Calculated properties

Task: estimate the r²SCAN+U result for FeVSbO6 [P42nm].
Answer: Fe-projected spin moment magnitude from a calculation with spin-orbit coupling 4.00 μB and V-projected spin moment magnitude from a calculation with spin-orbit coupling 0.82 μB

Q: What does r²SCAN+rVV10 give for monoclinic Na<sub>3</sub>TiV<sub>2</sub>Te<sub>6</sub> [No. 12]?
A: The Ti-projected spin moment magnitude from a calculation with spin-orbit coupling is 0.25 μB, the V-projected spin moment magnitude from a calculation with spin-orbit coupling is 2.32 μB and the net μ<sub>spin</sub> (SOC) is 5.11 μB per formula unit.

Task: estimate the r²SCAN result for monoclinic CoRh<sub>3</sub>Ir<sub>4</sub> [No. 12].
Answer: Co-projected spin moment magnitude from a calculation with spin-orbit coupling 2.07 μB

Task: estimate the r²SCAN result for K2Tl2MnO6 [C2/m].
Answer: Mn-projected spin moment magnitude from a calculation with spin-orbit coupling 2.57 μB

Q: What does r²SCAN+rVV10 give for monoclinic Pu<sub>2</sub>I<sub>3</sub>F [No. 12]?
A: The Pu-projected spin moment magnitude from a calculation with spin-orbit coupling is 4.74 μB and the net μ<sub>spin</sub> (SOC) is 11.74 μB per formula unit.

Task: estimate the r²SCAN result for monoclinic Cs<sub>2</sub>Ca<sub>2</sub>NpO<sub>6</sub> [No. 12].
Answer: Np-projected spin moment magnitude from a calculation with spin-orbit coupling 0.95 μB and net μ<sub>spin</sub> (SOC) 0.94 μB per formula unit

Task: estimate the r²SCAN+rVV10 result for monoclinic K<sub>2</sub>U<sub>2</sub>TiSe<sub>6</sub> [No. 12].
Answer: U-projected spin moment magnitude from a calculation with spin-orbit coupling 2.12 μB, Ti-projected spin moment magnitude from a calculation with spin-orbit coupling 1.08 μB and net μ<sub>spin</sub> (SOC) 5.78 μB per formula unit

Q: What does r²SCAN+U give for cubic Mn<sub>2</sub>Cm<sub>2</sub>O<sub>7</sub> [No. 227]?
A: The Mn-projected spin moment magnitude from a calculation with spin-orbit coupling is 2.92 μB, the size of the spin moment μ<sub>S</sub> per curium atom with spin-orbit interaction included is 5.97 μB and the net μ<sub>spin</sub> (SOC) is 19.65 μB per formula unit.